DFT results

r²SCAN gives O interstitial in amorphous InGaZnO4 (cooling rate 270 K/ps) (at a site where it rests at charge 0 as a peroxide ion, with O bonded to In at 2.17 Å, In at 2.23 Å, In at 2.24 Å, and O bonded to Ga at 1.90 Å, In at 2.25 Å) (remark: a learned potential made the glass; not checked against measurements, and a related check on crystals missed; the RPA puts such levels lower in energy; one site in one model) a (0/2-) transition level below the conduction band of 0.91 eV.